- Cu7Li5(0 1 0) in C2/m: the study of adsorption in HSE06 (starting from r2SCAN's structures) HSE06 adsorption energy of S -2.42 eV
- Cu2GdNaP2(0001) in P-3m1, slab: large: the study of adsorption in HSE06 (starting from r2SCAN's structures) HSE06 adsorption energy of S -0.44 eV
- Ca2Ag12Al5 in R-3m, (10-11) surface: the study of adsorption in HSE06 (starting from r2SCAN's structures) HSE06 adsorption energy of S -2.053 eV
- CaBaGe(1 0 1) in Pnma: the study of adsorption in HSE06 (starting from r2SCAN+rVV10's structures) HSE06 adsorption energy of S -2.29 eV
- Lu3Cu3Ga8 in Immm, (001) surface: the study of adsorption in HSE06 (starting from r2SCAN's structures) HSE06 adsorption energy of S -2.252 eV
- L12 Cu3Pt(1 1 1): the study of adsorption in HSE06 (starting from r2SCAN's structures) HSE06 adsorption energy of S -0.802 eV
- CuIrB(0 1 0) in Fdd2: the study of adsorption in HSE06 (starting from r2SCAN's structures) HSE06 adsorption energy of S -1.46 eV
- lautite (CuAsS) in Pnma, (100) surface: the study of adsorption in HSE06 (starting from r2SCAN's structures) HSE06 adsorption energy of S 0.77 eV